Calculated properties

Task: estimate the B2GP-PLYP-D3(BJ)//ωB97X-D3(BJ) result for gaseous VO(OEt)3 (name: triethoxooxovanadium) (remark: not checked against measurements).
Answer: adiabatic ionization energy 9.17 eV, vertical electron affinity -0.35 eV, adiabatic electron affinity 0.84 eV and anion vertical detachment energy 1.61 eV

Q: What does r²SCAN+rVV10 give for a single W atom adsorbed on the Au(111) surface at a biaxial tensile strain of 1.5% (remark: the adatom is metastable, as it's lower once it enters or rearranges the surface)?
A: The energy change on exchange with a surface atom is -1.915 eV.